Calculated properties

compound	case	method	remark	reacting H···C separation at the transition state [Å]	reacting Hf···N separation at the transition state [Å]	reacting N···H separation at the transition state [Å]	reacting Hf···C separation at the transition state [Å]
amorphous Si3N4 surface with 4.3 NH2 nm⁻² and 4.3 NH nm⁻²	reaction N-H* + HfCp2Me2 → N-Hf(C5H5)2Me* + CH4 (HfCp2Me2 = bis(cyclopentadienyl)dimethylhafnium) at a full inhibitor layer of butanal (bound by butanal → C4H8O*; 0.9 per nm²), 1.16 nm² supercell	r²SCAN+rVV10	one patch of a glass that a learned potential made; the slab has a lower form	1.41	2.34	1.27	2.66